{"compound": "ZrTeSeS", "space_group": "P2_1/m, #11", "method": "r2SCAN+rVV10", "stiffness matrix element C11 [GPa]": 126, "stiffness matrix element C12 [GPa]": 26.2, "stiffness matrix element C13 [GPa]": 13.7, "stiffness matrix element C22 [GPa]": 116, "stiffness matrix element C23 [GPa]": 12.9, "stiffness matrix element C33 [GPa]": 46.2}
{"compound": "Ba3Mo2O2(PO4)4", "space_group": "P-1", "method": "r2SCAN+U", "stiffness matrix element C44 [GPa]": 30.8, "stiffness matrix element C55 [GPa]": 40.8, "stiffness matrix element C66 [GPa]": 29.7, "stiffness matrix element C14 [GPa]": 3.3, "stiffness matrix element C15 [GPa]": 10.2, "stiffness matrix element C16 [GPa]": 4.2}
{"compound": "ordered Hf0.5Ti0.5S2", "space_group": "C2/m, #12", "method": "r2SCAN+rVV10", "stiffness matrix element C46 [GPa]": -19.0}
{"compound": "Cr3NiP4", "space_group": "Pm, #6", "method": "DFT-r2SCAN", "stiffness matrix element C11 [GPa]": 293, "stiffness matrix element C12 [GPa]": 38.1, "stiffness matrix element C13 [GPa]": 76.7, "stiffness matrix element C22 [GPa]": 153, "stiffness matrix element C23 [GPa]": 53.3, "stiffness matrix element C33 [GPa]": 275}
{"compound": "KTm2Cu3Se5", "space_group": "Cmcm, #63", "method": "DFT-r2SCAN", "stiffness matrix element C44 [GPa]": 27.0, "stiffness matrix element C55 [GPa]": 28.0, "stiffness matrix element C66 [GPa]": 31.6}
{"compound": "Ti3MoPt", "space_group": "Cmcm, #63", "method": "DFT-r2SCAN", "stiffness matrix element C11 [GPa]": 285, "stiffness matrix element C12 [GPa]": 117, "stiffness matrix element C13 [GPa]": 150, "stiffness matrix element C22 [GPa]": 292, "stiffness matrix element C23 [GPa]": 112, "stiffness matrix element C33 [GPa]": 288}
{"compound": "FeMo2Te4", "space_group": "P1, #1", "method": "r2SCAN+rVV10", "stiffness matrix element C24 [GPa]": 5.2, "stiffness matrix element C25 [GPa]": 0.9, "stiffness matrix element C26 [GPa]": -8.8, "stiffness matrix element C34 [GPa]": -8.0, "stiffness matrix element C35 [GPa]": 0.2, "stiffness matrix element C36 [GPa]": 3.4}
{"compound": "C8H2Ag5N5O9", "space_group": "P-1, #2", "method": "r2SCAN+rVV10", "stiffness matrix element C44 [GPa]": 36.6, "stiffness matrix element C55 [GPa]": 8.6, "stiffness matrix element C66 [GPa]": 10.8, "stiffness matrix element C14 [GPa]": -1.5, "stiffness matrix element C15 [GPa]": 0.5, "stiffness matrix element C16 [GPa]": 3.3}
{"compound": "Ba3Mg2In", "space_group": "Cmmm, #65", "method": "DFT-r2SCAN", "stiffness matrix element C11 [GPa]": 40.7, "stiffness matrix element C12 [GPa]": 1.4, "stiffness matrix element C13 [GPa]": 14.8, "stiffness matrix element C22 [GPa]": 40.7, "stiffness matrix element C23 [GPa]": 14.5, "stiffness matrix element C33 [GPa]": 27.3}
{"compound": "SrMgCu", "space_group": "C2/m, #12", "method": "DFT-r2SCAN", "stiffness matrix element C11 [GPa]": 45.9, "stiffness matrix element C12 [GPa]": 25.5, "stiffness matrix element C13 [GPa]": 17.2, "stiffness matrix element C22 [GPa]": 56.1, "stiffness matrix element C23 [GPa]": 19.9, "stiffness matrix element C33 [GPa]": 46.9}
{"compound": "Ag2GeF8", "space_group": "C2/m, #12", "method": "r2SCAN+rVV10", "stiffness matrix element C46 [GPa]": 5.1}
{"compound": "trititanium aluminide", "space_group": "I4/mmm, #139", "method": "DFT-r2SCAN", "stiffness matrix element C11 [GPa]": 158, "stiffness matrix element C12 [GPa]": 93.2, "stiffness matrix element C13 [GPa]": 82.6, "stiffness matrix element C33 [GPa]": 163, "stiffness matrix element C44 [GPa]": 95.5, "stiffness matrix element C66 [GPa]": 103}
{"compound": "K2Hg2(SO3)Cl4", "space_group": "P2_1/m, #11", "method": "DFT-r2SCAN", "stiffness matrix element C46 [GPa]": -0.6}
{"compound": "CaRuZn3", "space_group": "Cmcm, #63", "method": "DFT-r2SCAN", "remark": "elastically unstable", "stiffness matrix element C11 [GPa]": 110, "stiffness matrix element C12 [GPa]": 69.0, "stiffness matrix element C13 [GPa]": 50.3, "stiffness matrix element C22 [GPa]": 169, "stiffness matrix element C23 [GPa]": 69.2, "stiffness matrix element C33 [GPa]": 112}
{"compound": "strontium arsenate", "space_group": "R-3m, #166", "method": "DFT-r2SCAN", "stiffness matrix element C11 [GPa]": 141, "stiffness matrix element C12 [GPa]": 55.0, "stiffness matrix element C13 [GPa]": 60.0, "stiffness matrix element C33 [GPa]": 210, "stiffness matrix element C44 [GPa]": 38.9, "stiffness matrix element C14 [GPa]": -5.0}
{"compound": "Ca2ScHfO6", "space_group": "P2_1/c, #14", "method": "DFT-r2SCAN", "stiffness matrix element C11 [GPa]": 233, "stiffness matrix element C12 [GPa]": 93.4, "stiffness matrix element C13 [GPa]": 117, "stiffness matrix element C22 [GPa]": 257, "stiffness matrix element C23 [GPa]": 118, "stiffness matrix element C33 [GPa]": 195}